Simulation summary

According to the study of adsorption in HSE06+D4 (starting from r2SCAN's structures), orthorhombic Sr2La2O5(130) surface in Cmcm, orthorhombic has a ΔE_F* (HSE06+D4) of 0.181 eV.
According to the study of adsorption in HSE06+D4 (starting from r2SCAN's structures), Ruddlesden-Popper Sr2ZrO4(001) surface in I4/mmm, tetragonal has a ΔE_F* (HSE06+D4) of 0.638 eV.
According to the study of adsorption in HSE06+D4 (starting from r2SCAN's structures), the (110) surface of Y3AlO6 in Cmc21 has a ΔE_F* (HSE06+D4) of 0.606 eV.
According to the study of adsorption in HSE06+D4 (starting from r2SCAN's structures), trigonal Sc4In2O9(01-12) surface in P-3c1, trigonal has a ΔE_F* (HSE06+D4) of 1.08 eV.
At the the study of adsorption in HSE06+D4 (starting from r2SCAN's structures) level, orthorhombic BaCaZr2O6(100) surface in Imm2, orthorhombic shows a ΔE_F* (HSE06+D4) of 0.368 eV.